Simulation summary

Calculations on the AlxGa1−xSb (x = 0.1875)–AlSb heterointerface, pseudomorphic on AlSb(001) with HSE06 with spin–orbit coupling yield an E_c(AlSb) - E_c(Al0.1875Ga0.8125Sb) of 0.436 eV, an E_v(Al0.1875Ga0.8125Sb) - E_v(AlSb) of 0.416 eV, a theoretical energy gap of Al0.1875Ga0.8125Sb of 0.691 eV and a theoretical energy gap of AlSb of 1.54 eV.

Calculations on the ZnxCd1−xSe (x = 0.5625)–Zn0.4375Cd0.1875Mg0.375Se0.5625Te0.4375 heterointerface, pseudomorphic on Zn0.625Cd0.375Se(001) with HSE06 with spin–orbit coupling yield an E_c(Zn0.4375Cd0.1875Mg0.375Se0.5625Te0.4375) - E_c(Zn0.5625Cd0.4375Se) of 0.563 eV, an E_v(Zn0.5625Cd0.4375Se) - E_v(Zn0.4375Cd0.1875Mg0.375Se0.5625Te0.4375) of -0.433 eV, a theoretical energy gap of Zn0.5625Cd0.4375Se of 1.80 eV and a theoretical energy gap of Zn0.4375Cd0.1875Mg0.375Se0.5625Te0.4375 of 1.93 eV.

Calculations on the ZnxCd1−xSe (x = 0.25)–Cd0.125Mg0.875Se0.4375Te0.5625 heterointerface, pseudomorphic on Zn0.25Cd0.75Se(001) with HSE06 with spin–orbit coupling yield an E_c(Cd0.125Mg0.875Se0.4375Te0.5625) - E_c(Zn0.25Cd0.75Se) of 1.19 eV, an E_v(Zn0.25Cd0.75Se) - E_v(Cd0.125Mg0.875Se0.4375Te0.5625) of -0.241 eV, a theoretical energy gap of Zn0.25Cd0.75Se of 1.54 eV and a theoretical energy gap of Cd0.125Mg0.875Se0.4375Te0.5625 of 2.48 eV.

Calculations on the In0.0625Ga0.9375P0.75Sb0.25–AlxGa1−xAs (x = 0.75) heterointerface, pseudomorphic on GaAs(110) with HSE06 with spin–orbit coupling yield an E_c(Al0.75Ga0.25As) - E_c(In0.0625Ga0.9375P0.75Sb0.25) of -0.0892 eV, an E_v(In0.0625Ga0.9375P0.75Sb0.25) - E_v(Al0.75Ga0.25As) of 0.476 eV, a theoretical energy gap of In0.0625Ga0.9375P0.75Sb0.25 of 1.57 eV and a theoretical energy gap of Al0.75Ga0.25As of 1.95 eV.

Calculations on LaAl0.5Sc0.5O3/KNbO3 on La0.5Bi0.5Al0.5Sc0.5O3(001) with a dielectric-dependent hybrid with spin–orbit coupling (remark: this method failed a lab check: barrier for electrons) yield an E_c(KNbO3) - E_c(LaAl0.5Sc0.5O3) of -3.41 eV.

Calculations on ZnS0.625Te0.375/ZnSe on GaAs(001) with HSE06 with spin–orbit coupling yield an E_c(ZnSe) - E_c(ZnS0.625Te0.375) of -0.145 eV, an E_v(ZnS0.625Te0.375) - E_v(ZnSe) of 0.433 eV, a theoretical energy gap of ZnS0.625Te0.375 of 2.03 eV and a theoretical energy gap of ZnSe of 2.32 eV.

With a dielectric-dependent hybrid with spin–orbit coupling, we obtain for the β-(AlxIn1−x)2O3 (x = 0.75)–β-(InxGa1−x)2O3 (x = 0.125) heterointerface, pseudomorphic on β-In0.25Ga1.75O3(010) an E_c(β-In0.25Ga1.75O3) - E_c(β-Al1.5In0.5O3) of -1.05 eV, a theoretical energy gap of β-Al1.5In0.5O3 of 5.97 eV and a theoretical energy gap of β-In0.25Ga1.75O3 of 4.75 eV.

Calculations on the In0.5Ga0.5As0.8125P0.1875–In0.5Al0.25Ga0.25As0.3125P0.6875 heterointerface, pseudomorphic on InP(001) with HSE06 with spin–orbit coupling yield an E_c(In0.5Al0.25Ga0.25As0.3125P0.6875) - E_c(In0.5Ga0.5As0.8125P0.1875) of 0.451 eV, an E_v(In0.5Ga0.5As0.8125P0.1875) - E_v(In0.5Al0.25Ga0.25As0.3125P0.6875) of 0.246 eV, a theoretical energy gap of In0.5Ga0.5As0.8125P0.1875 of 0.789 eV and a theoretical energy gap of In0.5Al0.25Ga0.25As0.3125P0.6875 of 1.49 eV.

With HSE06 with spin–orbit coupling, we obtain for Al0.75Ga0.25As0.4375P0.5625/AlP on AlP(001) an E_c(AlP) - E_c(Al0.75Ga0.25As0.4375P0.5625) of -0.185 eV, an E_v(Al0.75Ga0.25As0.4375P0.5625) - E_v(AlP) of 0.514 eV, a theoretical energy gap of Al0.75Ga0.25As0.4375P0.5625 of 1.92 eV and a theoretical energy gap of AlP of 2.25 eV.

Calculations on the ZnxCd1−xTe (x = 0.125)–HgxMg1−xTe (x = 0.1875) heterointerface, pseudomorphic on Zn0.25Cd0.75Te(001) with HSE06 with spin–orbit coupling yield an E_c(Hg0.1875Mg0.8125Te) - E_c(Zn0.125Cd0.875Te) of 0.302 eV, an E_v(Zn0.125Cd0.875Te) - E_v(Hg0.1875Mg0.8125Te) of 0.456 eV, a theoretical energy gap of Zn0.125Cd0.875Te of 1.30 eV and a theoretical energy gap of Hg0.1875Mg0.8125Te of 2.06 eV.

Calculations on Ge/Si0.625Ge0.25Sn0.125 on Si0.5Ge0.5(001) with HSE06 with spin–orbit coupling yield an E_c(Si0.625Ge0.25Sn0.125) - E_c(Ge) of -0.297 eV, an E_v(Ge) - E_v(Si0.625Ge0.25Sn0.125) of 0.333 eV, a theoretical energy gap of Ge of 0.681 eV and a theoretical energy gap of Si0.625Ge0.25Sn0.125 of 0.717 eV.

Calculations on the Ba0.5Sr0.5Sn0.25Ge0.75O3–Ba0.5Pb0.5Sn0.25Ti0.75O3 heterointerface, pseudomorphic on Ba0.5Sr0.5Sn0.25Ge0.75O3(001) with a dielectric-dependent hybrid with spin–orbit coupling (remark: this method failed a lab check: barrier for electrons) yield an E_c(Ba0.5Pb0.5Sn0.25Ti0.75O3) - E_c(Ba0.5Sr0.5Sn0.25Ge0.75O3) of 1.23 eV.

With HSE06 with spin–orbit coupling, we obtain for the Si1−xGex (x = 0.71875)–Si1−xGex (x = 0.34375) heterointerface, pseudomorphic on Si0.75Ge0.25(001) an E_c(Si0.65625Ge0.34375) - E_c(Si0.28125Ge0.71875) of -0.143 eV, an E_v(Si0.28125Ge0.71875) - E_v(Si0.65625Ge0.34375) of 0.388 eV, a theoretical energy gap of Si0.28125Ge0.71875 of 0.750 eV and a theoretical energy gap of Si0.65625Ge0.34375 of 0.996 eV.

With HSE06 with spin–orbit coupling, we obtain for AlAs0.75Sb0.25/AlAs on In0.6875Ga0.3125P(110) an E_c(AlAs) - E_c(AlAs0.75Sb0.25) of 0.0206 eV, an E_v(AlAs0.75Sb0.25) - E_v(AlAs) of 0.382 eV, a theoretical energy gap of AlAs0.75Sb0.25 of 1.53 eV and a theoretical energy gap of AlAs of 1.93 eV.

With HSE06 with spin–orbit coupling, we obtain for the In0.3125Al0.625Ga0.0625As0.25P0.75–In0.125Al0.1875Ga0.6875As heterointerface, pseudomorphic on GaAs(001) an E_c(In0.125Al0.1875Ga0.6875As) - E_c(In0.3125Al0.625Ga0.0625As0.25P0.75) of -0.0586 eV, an E_v(In0.3125Al0.625Ga0.0625As0.25P0.75) - E_v(In0.125Al0.1875Ga0.6875As) of -0.633 eV, a theoretical energy gap of In0.3125Al0.625Ga0.0625As0.25P0.75 of 2.08 eV and a theoretical energy gap of In0.125Al0.1875Ga0.6875As of 1.38 eV.

With HSE06 with spin–orbit coupling, we obtain for the MgSe–MgS0.75Se0.0625Te0.1875 heterointerface, pseudomorphic on MgS0.75Se0.0625Te0.1875(001) an E_c(MgS0.75Se0.0625Te0.1875) - E_c(MgSe) of 0.0883 eV, an E_v(MgSe) - E_v(MgS0.75Se0.0625Te0.1875) of -0.297 eV, a theoretical energy gap of MgSe of 3.54 eV and a theoretical energy gap of MgS0.75Se0.0625Te0.1875 of 3.33 eV.